DFT results

We ran rMS-RPBEl on BaPb2Te3 [P-3m1, no. 164] and found that its average volume per atom is 38.2 Å3/atom.

We ran MACE-MPA-0 (machine-learned potential) on NbW2AgAl5 [C2] (-1% biaxial strain in the (100) plane) and found that its energy relative to the unstrained structure is 0.332 meV per atom and its half-trace of the in-plane stress tensor (compression negative) is -0.825 GPa.

We ran HSE06 hybrid DFT on ZrMn6GaSi5 [P-6m2] (remark: doubtful) and found that its average volume per atom is 15.2 Å3/atom.

When TaMnNiRh [I-4m2] (+1.5% uniaxial strain along [001]) is calculated with r2SCAN meta-GGA, the calculated Eg is 0.00 eV.

We ran DFT (PBEsol) on ordered AlAs0.375Sb0.625 [R3m, no. 160] (R3m site ordering, fraction of unlike pairs = 12%) and found that its heat of formation is -0.20 eV atom⁻¹.

We ran rev-vdW-DF2 on OsHBr2Cl4 [C2/m, no. 12] (ε_biax = -3% in the (100) plane) and found that its average volume per atom is 23.1 Å3/atom.

When IrAgCoCu [P3m1, no. 156] is calculated with r2SCAN meta-GGA, the heat of formation is 0.16 eV atom⁻¹.

When CsTaBr6 [C2/m, no. 12] is calculated with HSE06 hybrid DFT, the heat of formation is -1.36 eV atom⁻¹.